Simulation summary

Formula & Case & Theory & Remark & ²H quadrupolar coupling constant (C_Q) [MHz] & η (EFG) \\
\hline
amorphous ternary oxide containing gallium and zinc in a mole ratio of 1 to 5 & H atom (neighbours Ga at 1.74 Å (which has 3 O), Ga at 1.74 Å (3 O); nearest O at 2.64 and 2.65 Å) at an O vacancy holding one H (charge +1; as H on metal; the missing O was bonded to 2 Ga and 1 Zn; nearest metals Ga at 1.9 Å, Ga at 2.0 Å, Zn at 2.6 Å, Zn at 3.0 Å and Zn at 3.4 Å) & LAK on r2SCAN geometries & such values missed their lab check, which had only other elements; a learned potential made the glass & 0.060 & 0.44 \\
amorphous ternary oxide containing indium and zinc in a mole ratio of 2 to 1 & H atom (of a hydroxyl; nearest O at 1.023 and 1.52 Å; its O has Zn at 2.12 Å (which has 4 O), In at 2.13 Å (5 O), In at 2.25 Å (6 O)) at interstitial H (charge +1; as a hydroxyl; nearest metals In at 2.6 Å, In at 2.7 Å, In at 2.7 Å, Zn at 2.8 Å and In at 2.9 Å) & HSE06 on r2SCAN geometries & such values missed their lab check, which had only other elements; a learned potential made the glass; includes a lasting rearrangement of the glass & 0.143 & 0.02 \\
amorphous ternary oxide containing indium and zinc in a mole ratio of 1 to 5 & H atom (neighbours Zn at 1.70 Å (which has 3 O), In at 2.08 Å (5 O); nearest O at 2.86 and 2.87 Å) at an O vacancy holding one H (charge -1; as H on metal; the missing O was bonded to 2 In and 2 Zn; nearest metals Zn at 1.8 Å, In at 2.3 Å, In at 2.4 Å, Zn at 2.7 Å and Zn at 3.6 Å) & HSE06 on r2SCAN geometries & such values missed their lab check, which had only other elements; a learned potential made the glass; it may ionize in a larger cell; metals trap two of the electrons, and in HSE06 such forms are almost never as stable as charge +1 & 0.054 & 0.17 \\
Ga2O3 in the amorphous state & H atom (neighbours Ga at 1.49 Å (which has 3 O); nearest O at 2.08 and 2.69 Å) at interstitial H (charge -1; as H on metal; nearest metals Ga at 1.5 Å, Ga at 2.5 Å, Ga at 2.8 Å, Ga at 3.2 Å and Ga at 3.4 Å) & r2SCAN & such values missed their lab check, which had only other elements; a learned potential made the glass; usually not the lowest form at this charge & 0.095 & 0.06 \\